Simulation summary

According to r2SCAN meta-GGA, VMo6 in R-3m, no. 166 has a 400–700 nm absorption cross section per volume of a sphere in water in the small-particle limit of 9.3 μm²/μm³ and a 700–1350 nm absorption cross section per volume of a sphere in water in the small-particle limit of 3.8 μm²/μm³.

At the r2SCAN meta-GGA level, Y2AgAu in Fm-3m shows a 400–700 nm absorption cross section per volume of a sphere in water in the small-particle limit of 32 μm²/μm³ and a 700–1350 nm absorption cross section per volume of a sphere in water in the small-particle limit of 7.2 μm²/μm³.

At the r2SCAN meta-GGA level, CaRh2Si in P63/mmc, no. 194 shows a 400–700 nm absorption cross section per volume of a sphere in water in the small-particle limit of 20 μm²/μm³ and a 700–1350 nm absorption cross section per volume of a sphere in water in the small-particle limit of 4.1 μm²/μm³.

At the r2SCAN meta-GGA level, Sr2Cu2SbAs in P-6m2 shows a 400–700 nm absorption cross section per volume of a sphere in water in the small-particle limit of 12 μm²/μm³ and a 700–1350 nm absorption cross section per volume of a sphere in water in the small-particle limit of 0.59 μm²/μm³.

At the r2SCAN meta-GGA level, HfZn8 in I4/mmm shows a 400–700 nm absorption cross section per volume of a sphere in water in the small-particle limit of 9.9 μm²/μm³ and a 700–1350 nm absorption cross section per volume of a sphere in water in the small-particle limit of 3.4 μm²/μm³.

At the r2SCAN meta-GGA level, LaPd15Bi4 in P4/mmm, no. 123 shows a 400–700 nm absorption cross section per volume of a sphere in water in the small-particle limit of 14 μm²/μm³ and a 700–1350 nm absorption cross section per volume of a sphere in water in the small-particle limit of 4.3 μm²/μm³.

According to r2SCAN meta-GGA, Zr2PdZn16 in R3m, no. 160 has a 400–700 nm absorption cross section per volume of a sphere in water in the small-particle limit of 11 μm²/μm³ and a 700–1350 nm absorption cross section per volume of a sphere in water in the small-particle limit of 5.3 μm²/μm³.

According to r2SCAN meta-GGA, Mg4NiIn in Immm, no. 71 has a 400–700 nm absorption cross section per volume of a sphere in water in the small-particle limit of 10 μm²/μm³ and a 700–1350 nm absorption cross section per volume of a sphere in water in the small-particle limit of 2.5 μm²/μm³.

According to r2SCAN meta-GGA, ScBC in Immm, no. 71 has a 400–700 nm absorption cross section per volume of a sphere in water in the small-particle limit of 18 μm²/μm³ and a 700–1350 nm absorption cross section per volume of a sphere in water in the small-particle limit of 5.4 μm²/μm³.

At the r2SCAN meta-GGA level, Ba2Zn3AlSn4 in P-4m2, no. 115 shows a 400–700 nm absorption cross section per volume of a sphere in water in the small-particle limit of 12 μm²/μm³ and a 700–1350 nm absorption cross section per volume of a sphere in water in the small-particle limit of 5.2 μm²/μm³.

At the r2SCAN meta-GGA level, La2NiSi in Amm2, no. 38 shows a 400–700 nm absorption cross section per volume of a sphere in water in the small-particle limit of 16 μm²/μm³ and a 700–1350 nm absorption cross section per volume of a sphere in water in the small-particle limit of 5.0 μm²/μm³.

At the r2SCAN meta-GGA level, Sr2Pd4AuAs3 in P-4m2, no. 115 shows a 400–700 nm absorption cross section per volume of a sphere in water in the small-particle limit of 27 μm²/μm³ and a 700–1350 nm absorption cross section per volume of a sphere in water in the small-particle limit of 8.8 μm²/μm³.